Simulation summary

Task: estimate the r²SCAN result for a Ga atom (bonded to 5 O; 3.47 Å from the defect) at an O vacancy (charge +2; the missing O was bonded to 3 Ga; nearest metals Ga at 1.7 Å, Ga at 2.0 Å, Ga at 2.0 Å, Ga at 3.0 Å and Ga at 3.5 Å) in amorphous Ga2O3 (remark: not checked against measurements; a learned potential made the glass; includes a lasting rearrangement of the glass; without the cell's charged background, about 0.2 eV higher per unit of positive charge; with the core hole its sign may differ).
Answer: initial-state Ga 1s binding-energy shift (relative to its element's mean in the defect-free film) -0.01 eV and initial-state Ga 1s binding-energy shift (relative to the same atom without the defect) 0.17 eV